[GGA-PBE] TaSi3C4 in P3m1, no. 156, neutral interstitial C (C_i), 32-atom cell: largest shift of a host atom = 0.361 Å